According to HSE06, an O vacancy with added F near the interface of amorphous ZrO2 on amorphous Al2O3 (0.9 Å into the amorphous Al2O3 from interface 1) (remark: one site in one model; includes a wider rearrangement of the stack; a lower structure may be missing; not checked against measurements) has a binding energy (positive if bound) relative to interstitial F 5.5 Å into the amorphous Al2O3 (Fermi level at the VBM of amorphous ZrO2) of 1.90 eV and a binding energy (positive if bound) relative to interstitial F 5.5 Å into the amorphous Al2O3 (Fermi level at mid-gap of amorphous ZrO2) of 1.90 eV.